DFT results

According to DFT-r2SCAN, a (110) slab of Sc4PdIn3 (about 9 Å thick (on the ordered crystal's own axes), with Tl for the outermost In) has an electron work function of 3.7 eV.
At the DFT-PBEsol level, the (101) surface of CaPt2GaSn (space group P4/nmm) (7.9 Å film) shows a surface formation energy of 1.0 J/m2.
According to SG4, SnTe2 (space group P-3m1) has a cell volume per atom of 30 Å³ per atom.
According to DFT-r2SCAN, AcCoOsO6 (space group P312) has a density of states within about 0.4 eV of the Fermi energy of 0.299 states/eV per atom, a near-EF spin polarization of 97.54 % and a maximum spin magnetic moment on a single atom of 1.128 μB.
According to DFT-r2SCAN, neutral v_Nb (site 1 of 3) in SrNb7O9 (space group P4/mmm) (34-atom cell) has a density of states within about 0.4 eV of the Fermi energy of 0.191 states/eV per atom.
At the DFT-HSE06 level, Mg5Rh4Ga2 (space group P-1) shows a calculated energy band gap of 0.0 eV.
At the DFT-r2SCAN level, a (10-10)-oriented surface of Mg2Ir3Sb (space group P-3m1) (3.8 Å film) shows an average nearest-neighbour interatomic distance of 2.588 angstrom, a height difference between the highest and lowest nuclei in the film of 3.076 angstrom and a closest atom–atom distance of 2.544 angstrom.
According to DFT-PBEsol, a (110)-oriented surface of chalcopyrite LiAlTe2 (20.2 Å film) has a valence band maximum below the vacuum level of 5.7 eV.